{"formula": "trigonal In3Al3N4P2", "sg": "P3m1, no. 156", "case": "at 3 GPa", "xc": "MS2", "DOS within ~0.4 eV of E_F [states/eV per atom]": 0.071}
{"formula": "trigonal Ti5HfCN5", "sg": "P3m1, no. 156", "xc": "GGA-PBE", "DOS within ~0.4 eV of E_F [states/eV per atom]": 0.367}
{"formula": "trigonal CoInNi", "sg": "P3m1, no. 156", "xc": "revPBE", "DOS within ~0.4 eV of E_F [states/eV per atom]": 1.180, "largest atomic spin magnetic moment [μ_B]": 1.569}
{"formula": "CoNi4Si10", "sg": "Immm", "case": "+3% uniaxial strain along [001]", "xc": "PW91", "DOS within ~0.4 eV of E_F [states/eV per atom]": 0.248, "strain energy E_s [meV per atom]": 5.783, "tension-positive uniaxial stress [GPa]": 4.723}